Task: estimate the r²SCAN result for Sr2GaO4 (No. 139).
Answer: E_form -2.43 eV atom⁻¹

Task: estimate the GGA-PBEsol result for Ru3PtNi2 (No. 156).
Answer: E_form 0.06 eV atom⁻¹

Q: What does RPA@r2SCAN give for HgCN2 (R-3m)?
A: The E_form is 0.62 eV atom⁻¹.
In experiments on HgCN2 (phase not stated), the formation enthalpy is 276 kJ/mol, or 0.715 eV/atom (298 K).

Q: What does RPA@r2SCAN give for TiIr (No. 221)?
A: The E_form is -0.78 eV atom⁻¹.

Task: estimate the rSCAN result for Y4AgIn (No. 123) (remark: doubtful: it includes the strain energy of another functional's geometry).
Answer: E_form -0.31 eV atom⁻¹

Task: estimate the r²SCAN result for Ca3MgSe4 (No. 44).
Answer: E_form -1.96 eV atom⁻¹

Task: estimate the MACE-MPA-0 (machine-learned potential) result for Y6InSnC2 (No. 225).
Answer: E_form -0.64 eV atom⁻¹

Q: What does r²SCAN give for Ta2V3Cu (R-3m)?
A: The E_form is -0.02 eV atom⁻¹.

Task: estimate the GGA-PBEsol result for ordered Ba0.25Sr0.75AgP0.5As0.5 (No. 8).
Answer: E_form -0.79 eV atom⁻¹

Q: What does PET-OMat-S (machine-learned potential) give for Ru2AgGa4 (I4/mmm)?
A: The E_form is -0.11 eV atom⁻¹.

Task: estimate the GGA-PBEsol result for RuGe2 (Pnnm).
Answer: E_form -0.10 eV atom⁻¹

Q: What does PET-OMat-S (machine-learned potential) give for Ti4Ni3 (No. 191)?
A: The E_form is -0.35 eV atom⁻¹.